Simulation summary

formula	system	theory	remark	result
Al on Ga's site with added F near the interface of amorphous Al2O3 on amorphous InGaZnO4	2.2 Å into the amorphous InGaZnO4 from interface 1	HISS	one site in one model; a metastable level in HSE06; an unsure charge correction; the same calculation in HSE06 missed its lab check	transition level above valence band of amorphous InGaZnO4 (0/-1) 1.29 eV
O_i near the a-SiO2/a-InGaZnO4 interface	1.7 Å into the amorphous InGaZnO4 from interface 2, bonded to 1 O at charge +2, bonded to 1 Ga + 1 In + 1 Zn at charge -2	TASK	one site in one model; not converged with the cell's size; the same calculation in HSE06 missed its lab check	transition level above valence band of amorphous InGaZnO4 (0/-2) 1.03 eV